According to r²SCAN+rVV10, glassy Sn0.57Si0.3Ga0.08Zn0.05O1.91 (remark: a learned potential made the glass) has a mass density (ρ) of 5.011 g cm⁻³, a modulus of elasticity in tension of 90.6 GPa, a mean coordination of the cations of 4.97, a mean bond length ⟨d⟩ of 1.933 Å and an E_form of -2.08 eV per atom.
At the r²SCAN+rVV10 level, amorphous Ge38As31Se31 (remark: a learned potential made the glass) shows a mass density (ρ) of 4.777 g cm⁻³, a modulus of elasticity in tension of 35.5 GPa, a CN_avg of 3.07, a mean bond length ⟨d⟩ of 2.456 Å and an E_form of -0.0267 eV per atom.
According to r²SCAN+rVV10, glassy Hf0.86Ti0.09Al0.05O1.975 (remark: a learned potential made the glass) has a mass density (ρ) of 8.936 g cm⁻³, a modulus of elasticity in tension of 153 GPa, a mean coordination of the cations of 6.33, a mean bond length ⟨d⟩ of 2.085 Å and an E_form of -3.68 eV per atom.
At the DFT (r2SCAN) level, amorphous Co75Ta16B9 (remark: a learned potential made the glass) shows a mass density (ρ) of 10.74 g cm⁻³, a CN_avg of 12.3, a mean bond length ⟨d⟩ of 2.528 Å and an E_form of 0.0320 eV per atom.
At the DFT (r2SCAN) level, amorphous Pd50Ni33P17 (remark: a learned potential made the glass) shows a mass density (ρ) of 9.715 g cm⁻³, a CN_avg of 11.7, a mean bond length ⟨d⟩ of 2.626 Å and an E_form of -0.238 eV per atom.
At the DFT (r2SCAN) level, a-B12Co72P16 (remark: a learned potential made the glass) shows a mass density (ρ) of 7.898 g cm⁻³, a CN_avg of 11.7, a mean bond length ⟨d⟩ of 2.419 Å and an E_form of -0.101 eV per atom.
At the r²SCAN+rVV10 level, glassy Si0.61Ba0.3B0.09O1.655 (remark: a learned potential made the glass) shows a mass density (ρ) of 3.554 g cm⁻³, a modulus of elasticity in tension of 52.3 GPa, a mean coordination of the cations of 5.00, a mean bond length ⟨d⟩ of 2.152 Å and an E_form of -3.07 eV per atom.
At the DFT (r2SCAN) level, a-B26Co53Fe21 (remark: a learned potential made the glass) shows a mass density (ρ) of 7.918 g cm⁻³, a CN_avg of 12.0, a mean bond length ⟨d⟩ of 2.388 Å and an E_form of -0.00785 eV per atom.
According to r²SCAN+rVV10, amorphous Ge29Sb11Se60 (remark: a learned potential made the glass) has a mass density (ρ) of 4.637 g cm⁻³, a modulus of elasticity in tension of 19.9 GPa, a CN_avg of 2.71, a mean bond length ⟨d⟩ of 2.463 Å and an E_form of -0.182 eV per atom.
At the r²SCAN+rVV10 level, glassy As0.4Se0.6 (remark: a learned potential made the glass) shows a mass density (ρ) of 4.395 g cm⁻³, a modulus of elasticity in tension of 15.1 GPa and an E_form of -0.0329 eV per atom.
At the r²SCAN+rVV10 level, glassy Ga17Sb23Se60 (remark: a learned potential made the glass) shows a mass density (ρ) of 5.002 g cm⁻³, a modulus of elasticity in tension of 24.3 GPa, a CN_avg of 2.81, a mean bond length ⟨d⟩ of 2.539 Å and an E_form of -0.372 eV per atom.
At the r²SCAN+rVV10 level, amorphous Ge64Nb21Ti9Bi6 oxide (remark: a learned potential made the glass) shows a mass density (ρ) of 4.183 g cm⁻³, a modulus of elasticity in tension of 52.0 GPa, a mean coordination of the cations of 4.52, a mean bond length ⟨d⟩ of 1.845 Å and an E_form of -2.10 eV per atom.
According to r²SCAN+rVV10, glassy Zn0.43Sn0.37In0.2O1.47 (remark: a learned potential made the glass) has a mass density (ρ) of 6.395 g cm⁻³, a modulus of elasticity in tension of 113 GPa, a mean coordination of the cations of 5.24, a mean bond length ⟨d⟩ of 2.064 Å and an E_form of -1.71 eV per atom.
According to r²SCAN+rVV10, glassy Ga19Ge47Se34 (remark: a learned potential made the glass) has a mass density (ρ) of 4.984 g cm⁻³, a modulus of elasticity in tension of 55.1 GPa, a CN_avg of 3.51, a mean bond length ⟨d⟩ of 2.474 Å and an E_form of -0.171 eV per atom.
At the a learned potential level, amorphous Ge25Sb25Te26Se24 shows a mass density (ρ) of 5.364 g cm⁻³, a total atom concentration of 32.07 atoms/nm³ and a ⟨CN⟩ of 3.008.
At the r²SCAN+rVV10 level, glassy Zn0.47In0.4Sn0.13O1.33 (remark: a learned potential made the glass) shows a mass density (ρ) of 6.409 g cm⁻³, a modulus of elasticity in tension of 109 GPa, a mean coordination of the cations of 5.00, a mean bond length ⟨d⟩ of 2.078 Å and an E_form of -1.69 eV per atom.